Q: What does LDA give for Gd,Ta-codoped polar orthorhombic ZrO2 (Pca2₁) with 12.5% Gd and 12.5% Ta on the cation sites (stress-free, one Zr24Gd4Ta4O64 SQS, monodomain, 1 = long axis, 3 = polarization direction with fluorite as the nonpolar reference) (remark: not checked against measurements; uncertain, as one strain is very soft)?
A: The piezoelectric constant d33 is -4.7 pm/V, the piezoelectric constant d31 is -1.2 pm/V, the piezoelectric constant d32 is -2.4 pm/V, the piezoelectric constant d15 is -2.1 pm/V and the piezoelectric constant d24 is 10.4 pm/V.

Task: estimate the r2SCAN result for wurtzite AlN co-doped with Li (12.5% of cation sites) and P (12.5% of cation sites) (stress-free, Al36Li6P6N48 SQS supercell, one configuration, monodomain) (remark: the same calculation in r2SCAN+rVV10 missed its lab check).
Answer: piezoelectric constant d33 7.4 pm/V, piezoelectric constant d31 -3.0 pm/V, piezoelectric constant d15 -3.1 pm/V and piezoelectric constant d33,f of a clamped film (along c) 5.33 pm/V

Task: estimate the PBEsol result for wurtzite AlN with Er on 4.17% of the cation sites (stress-free, one quasi-random Al46Er2N48 cell, single domain) (remark: the same calculation in r2SCAN+rVV10 missed its lab check).
Answer: piezoelectric constant d33 7.0 pm/V, piezoelectric constant d31 -2.9 pm/V, piezoelectric constant d15 -3.4 pm/V and piezoelectric constant d33,f of a clamped film (along c) 5.04 pm/V

Task: estimate the r2SCAN result for Y-doped wurtzite GaN with Y on 25% of cation sites (stress-free, Ga36Y12N48 SQS supercell, one configuration, monodomain) (remark: the same calculation in r2SCAN+rVV10 missed its lab check).
Answer: piezoelectric constant d33 10.8 pm/V, piezoelectric constant d31 -4.8 pm/V, piezoelectric constant d15 -4.8 pm/V and piezoelectric constant d33,f of a clamped film (along c) 6.43 pm/V

Task: estimate the r2SCAN result for wurtzite AlN with Zn on 8.33% of the cation sites and Hf on 8.33% of the cation sites (stress-free, one quasi-random Al40Zn4Hf4N48 cell, single domain) (remark: the same calculation in r2SCAN+rVV10 missed its lab check).
Answer: piezoelectric constant d33 7.3 pm/V, piezoelectric constant d31 -2.9 pm/V, piezoelectric constant d15 -2.7 pm/V and piezoelectric constant d33,f of a clamped film (along c) 5.24 pm/V

Task: estimate the PBEsol result for aluminum- and yttrium-doped Pca2_1 Hf0.5Zr0.5O2 with the two dopants on 6.25% and 6.25% of the cation sites respectively and 3.12% of the O sites vacant for charge compensation (stress-free, one Hf14Zr14Al2Y2O62 SQS, monodomain, 1 = long axis, 3 = polarization direction with fluorite as the nonpolar reference) (remark: not checked against measurements; uncertain, as one strain is very soft).
Answer: piezoelectric constant d33 -4.8 pm/V, piezoelectric constant d31 -0.7 pm/V, piezoelectric constant d32 -2.3 pm/V, piezoelectric constant d15 -6.7 pm/V and piezoelectric constant d24 21.2 pm/V

Q: What does LDA give for polar orthorhombic ZrO2 (space group 29) with cation-site Gd at 6.25% and compensating O vacancies on 1.56% of the O sublattice (stress-free, one Zr30Gd2O63 SQS, monodomain, 1 = long axis, 3 = polarization direction with fluorite as the nonpolar reference) (remark: not checked against measurements)?
A: The piezoelectric constant d33 is -3.1 pm/V, the piezoelectric constant d31 is 4.4 pm/V, the piezoelectric constant d32 is -4.8 pm/V, the piezoelectric constant d15 is 1.2 pm/V, the piezoelectric constant d24 is 13.2 pm/V and the piezoelectric constant d33,f of a clamped film (along c) is -3.32 pm/V.

Task: estimate the r2SCAN result for wurtzite AlN co-doped with B (4.17% of cation sites) and Gd (4.17% of cation sites) (stress-free, Al44B2Gd2N48 SQS supercell, one configuration, monodomain) (remark: the same calculation in r2SCAN+rVV10 missed its lab check).
Answer: piezoelectric constant d33 5.3 pm/V, piezoelectric constant d31 -2.2 pm/V, piezoelectric constant d15 -2.6 pm/V and piezoelectric constant d33,f of a clamped film (along c) 3.97 pm/V

Task: estimate the r2SCAN result for Er-doped wurtzite AlN with Er on 41.7% of cation sites (stress-free, Al28Er20N48 SQS supercell, one configuration, monodomain) (remark: the same calculation in r2SCAN+rVV10 missed its lab check).
Answer: piezoelectric constant d33 22.1 pm/V, piezoelectric constant d31 -9.3 pm/V, piezoelectric constant d15 -4.4 pm/V and piezoelectric constant d33,f of a clamped film (along c) 10.66 pm/V

Q: What does r2SCAN give for polar orthorhombic HfO2 containing Zr on 50% of the cation sites in a planar arrangement, adjacent cation planes normal to the b axis being filled in turn (mechanically free, Hf16Zr16O64 cell, monodomain, long axis as 1, polarization as 3, sign of P taken from the fluorite reference) (remark: not checked against measurements)?
A: The piezoelectric constant d33 is -1.8 pm/V, the piezoelectric constant d31 is -3.7 pm/V, the piezoelectric constant d32 is -2.2 pm/V, the piezoelectric constant d15 is -3.3 pm/V, the piezoelectric constant d24 is 7.4 pm/V and the piezoelectric constant d33,f of a clamped film (along c) is -3.50 pm/V.

Q: What does r2SCAN+rVV10 give for wurtzite GaN with Dy on 8.33% of the cation sites (stress-free, one quasi-random Ga44Dy4N48 cell, single domain) (remark: this method missed its lab check)?
A: The piezoelectric constant d33 is 4.6 pm/V, the piezoelectric constant d31 is -2.2 pm/V, the piezoelectric constant d15 is -3.6 pm/V and the piezoelectric constant d33,f of a clamped film (along c) is 3.18 pm/V.

Q: What does PBEsol give for wurtzite Al0.67Sc0.33N with Zn on 4.17% of the cation sites and O on 4.17% of the anion sites (stress-free, Al30Sc16Zn2N46O2 SQS supercell, one configuration, monodomain) (remark: the same calculation in r2SCAN+rVV10 missed its lab check)?
A: The piezoelectric constant d33 is 38.5 pm/V, the piezoelectric constant d31 is -13.1 pm/V, the piezoelectric constant d15 is -2.5 pm/V and the piezoelectric constant d33,f of a clamped film (along c) is 18.33 pm/V.